| crystal | space group | case | method | work function [eV] |
|---|---|---|---|---|
| Nb4W3 | - | (0001) film, about 13 Å thick ({111} on the underlying cubic axes) | r²SCAN | 4.16 |
| YCoAl2 | Cmcm | (001)-oriented surface, 7.0 Å thin film | WC | 3.77 |